DFT results

crystal, space group, functional, remark, result
triclinic C2H6K3O8P, #2, HSE06, -, calculated minimum direct energy gap 6.66 eV; calculated E_gap with SO coupling 6.66 eV
monoclinic MnTcCl6, #5, r²SCAN+U+rVV10, -, mean Bader effective charge Q_B of Mn 1.46 e; mean Bader effective charge Q_B of Tc 1.72 e; mean Bader effective charge Q_B of Cl -0.53 e
monoclinic Rh6PtSn, #12, r2SCAN, -, elastic stiffness constant C11 388 GPa; elastic stiffness constant C12 190 GPa; elastic stiffness constant C13 159 GPa; elastic stiffness constant C22 353 GPa; elastic stiffness constant C23 179 GPa; elastic stiffness constant C33 371 GPa
monoclinic CaS3O10, #14, r2SCAN, -, closest S–O contact distance 1.43 Å; closest Ca–O contact distance 2.38 Å
tetragonal ZrVPt6, #123, r2SCAN, -, volume scaling exponent of the magnetic moment 1.07; K 243 GPa
cubic K2GaNpO6, #225, r2SCAN, -, distance to the convex hull 81 meV atom⁻¹; cohesive energy E_c 4.94 eV atom⁻¹; theoretical density 6.12 g/cm^3; energy of formation including the spin-orbit interaction -2.387 eV atom⁻¹
trigonal K3Li2TlF9, #164, r2SCAN, -, net spin magnetisation including spin-orbit coupling 1.00 μB per formula unit
orthorhombic Tb2Ru3Ge5, #72, r2SCAN, -, absorption cross section per unit volume of a small sphere in water from 400 to 700 nm 11 μm²/μm³; absorption cross section per unit volume of a small sphere in water from 700 to 1350 nm 5.0 μm²/μm³
tetragonal Zr3Bi, #82, r2SCAN, -, main component V_zz of the EFG tensor at Bi 13.9 ×10²¹ V/m²; asymmetry parameter of the electric field gradient at Bi 0.09; magnitude of C_Q(Bi) 142 MHz; max. NQR freq. (Bi) 23.7 MHz
monoclinic NiRh4Ir, #15, r2SCAN, -, formation energy per atom 0.03 eV atom⁻¹
cubic GaV4Se8, -, HSE06, -, m*_DOS (electrons) 4.7 mₑ; CB effective density of states at 300 K 2.6e+20 per cm³; effective mass of holes 1.3 mₑ; valence band DOS mass 2.5 mₑ; N_V (300 K) 1e+20 per cm³
Sr3Ga3Al2, Pnma, r2SCAN, -, mean Bader atomic volume of strontium 21.5 Å3; mean Bader atomic volume of gallium 35.4 Å3; mean Bader atomic volume of aluminum 19.9 Å3
monoclinic Cu2O(AsO4), #7, r2SCAN, -, bulk modulus 72 GPa
monoclinic K2LaAcO4, #10, HSE06, -, calculated minimum direct energy gap 4.94 eV; calculated E_gap with SO coupling 4.54 eV; calculated lowest direct energy gap with spin–orbit effects 4.72 eV
K2B2S7, C2/c, r2SCAN, -, m_e* at 13° from the (100) plane normal 0.37 mₑ; m_e* (13° from [001]) 4.4 mₑ; electron effective mass along b 12 mₑ
BaGaGe, P63/mmc, r2SCAN, -, mean Bader effective charge Q_B of Ba 1.20 e; mean Bader effective charge Q_B of Ga -0.28 e; mean Bader effective charge Q_B of Ge -0.91 e
Zn2NiIrO6, P21/c, r²SCAN+U, -, distance to the convex hull 74 meV atom⁻¹; theoretical density 7.86 g/cm^3; energy of formation including the spin-orbit interaction -1.221 eV atom⁻¹
tetragonal Mg14CrVO16, #123, r²SCAN+U, -, closest Mg–O contact distance 2.05 Å; closest Cr–O contact distance 2.10 Å; closest V–O contact distance 2.10 Å
orthorhombic Ca3Mg2Pt3In, #38, r2SCAN, "metallic, and in good metals electrons carry most of the heat", bulk-to-shear modulus ratio 2.32; compressional wave velocity 3.94 km/s; transverse acoustic velocity 2.06 km/s; average sound speed v_avg 2.31 km/s; Debye temperature (Θ_D) 246 K; minimal lattice thermal conductivity (k_min) 0.57 W/mK
tetragonal LiGe, #141, r2SCAN, -, imaginary part of the interband dielectric function at 3 eV 21; imaginary part of the interband dielectric function at 5 eV 6.1
monoclinic MoPd4Pt, #10, r2SCAN, -, unscreened Drude plasma frequency ħω_p 5.22 eV; lowest principal unscreened plasma frequency 3.25 eV; localized surface plasmon resonance quality factor −ε_1/ε_2 at 633 nm 0.50; α_s (opaque sample) 26 %; light transmittance τ_v of a 10 nm layer 13 %; spectral width of the hyperbolic regime 0.00 eV
orthorhombic RbAgCdS2, #67, r²SCAN+rVV10, -, formation energy per atom -0.81 eV atom⁻¹
rhombohedral Sc2GeS, #166, r2SCAN, -, unscreened Drude plasma frequency ħω_p 2.86 eV; lowest principal unscreened plasma frequency 2.51 eV; lowest bulk plasmon energy 17.79 eV; α_s (opaque sample) 55 %; light transmittance τ_v of a 10 nm layer 33 %; spectral width of the hyperbolic regime 0.00 eV
tetragonal HoCoGa5, #123, r2SCAN, -, elastic stiffness constant C11 195 GPa; elastic stiffness constant C12 39.9 GPa; elastic stiffness constant C13 56.7 GPa; elastic stiffness constant C33 190 GPa; elastic stiffness constant C44 58.4 GPa; elastic stiffness constant C66 53.9 GPa